Formula & Case & Theory & Remark & Electron injection barrier at the contact [eV] & Φ_Bp [eV] \\
\hline
As_Si substitutional defect at the C54 TiSi2(311)/Si(111) interface & 1.3×10¹⁴ cm⁻² & DFT (r2SCAN) & an idealized interface; this method failed its lab check & 0.29 & 0.49 \\
Al substituting for Si at the Mo(110)/4H-SiC(0001) interface & 1.22×10¹⁴ cm⁻² & hybrid DFT (HSE06) & the cell has a built-in field; a lone dopant may differ; an idealized interface; the same calculation in r2SCAN failed its lab check on Si and Ge & 2.44 & 0.70 \\